Simulation summary

When Zn2SeS (space group P4/nmm) (2 + 2 superlattice) is calculated with DFT (PBEsol), the calculated band gap is 0.00 eV. When orthorhombic AgCdZn$_{4}$NiFe (space group Pmmm) (1/1 SL) is calculated with DFT (PBEsol), the calculated band gap is 0.00 eV. When IrGeP (space group Pmn21) is calculated with hybrid DFT (HSE06), the calculated band gap is 0.49 eV. When monoclinic BiMg$_{2}$Ba$_{2}$SbH$_{2}$ (space group P2$_{1}$/m) (2/2 SL) is calculated with DFT (r2SCAN), the calculated band gap is 1.21 eV. When orthorhombic Sn$_{2}$MgCaO$_{6}$ (space group Amm2) (1/1 SL) is calculated with DD-RSH-CAM, the calculated band gap is 5.47 eV. When tetragonal RhPtCa$_{2}$Si$_{2}$ (space group P-4m2) (1/1 SL) is calculated with WC, the calculated band gap is 0.00 eV. When cubic Co$_{4}$TiZr (space group F-43m) is calculated with BLYP, the calculated band gap is 0.00 eV. When tetragonal Cr$_{2}$LuYO$_{8}$ (space group I-4m2) (1/1 SL) is calculated with DFT (r2SCAN), the calculated band gap is 0.00 eV. When orthorhombic Sc$_{2}$LaSi (space group Cmcm) is calculated with HISS, the calculated band gap is 0.00 eV. We ran DFT (r2SCAN) on tetragonal ZnAuPtPd (space group P4/mmm) (2/2 SL) and found that its calculated band gap is 0.00 eV. When tetragonal NdSeF (space group P4/nmm) is calculated with r2SCAN0 (remark: doubtful), the calculated band gap is 2.51 eV. When post-perovskite ZnNaF$_{3}$ (space group Cmcm) is calculated with B3PW91, the calculated band gap is 6.82 eV. We ran hybrid DFT (HSE06) on Ca2CdZnSe4 (space group Pmm2) and found that its calculated band gap is 2.51 eV. When monoclinic SnPbCdZnK$_{2}$Rb$_{2}$ (space group Cm) (2/2 SL) is calculated with hybrid DFT (HSE06), the calculated band gap is 0.55 eV. When orthorhombic In$_{4}$SeS (space group Amm2) is calculated with hybrid DFT (HSE06), the calculated band gap is 0.00 eV. When trigonal GaInAs$_{2}$ (space group P3m1) (3/3 SL) is calculated with rSCAN (remark: doubtful: the gap is so narrow that the bands may be crossed or inverted), the calculated band gap is 0.11 eV. Measurements on Ga0.5In0.5As (alloy) find a band gap of 0.8 eV (polycrystal, 100 K, direct, n = 5e16 to 2.5e18 cm-3, photoconductivity). We ran DFT (r2SCAN) on orthorhombic PtYGe$_{2}$ (space group Cmcm) and found that its calculated band gap is 0.00 eV. When Ca6Mg2CN (space group P4/mmm) (2 + 2 superlattice) is calculated with hybrid DFT (HSE06), the calculated band gap is 0.00 eV. We ran DFT (r2SCAN) on tetragonal Al$_{4}$PtNi (space group P4/mmm) (1/1 SL) and found that its calculated band gap is 0.00 eV. When monoclinic InKAs (space group C2/m) is calculated with DFT (PBEsol), the calculated band gap is 0.36 eV. When CdI2-type NiO$_{2}$ is calculated with hybrid DFT (HSE06), the calculated band gap is 2.38 eV. We ran hybrid DFT (HSE06) on HgCu2SbSe4 (space group I-42m) and found that its calculated band gap is 0.00 eV. We ran hybrid DFT (HSE06) on monoclinic Y$_{2}$SeSF$_{2}$ (space group P2/c) (2/2 SL) and found that its calculated band gap is 3.63 eV. When tetragonal CuFeNb$_{4}$ (space group P4/nbm) (1/1 SL) is calculated with DFT (r2SCAN), the calculated band gap is 0.00 eV.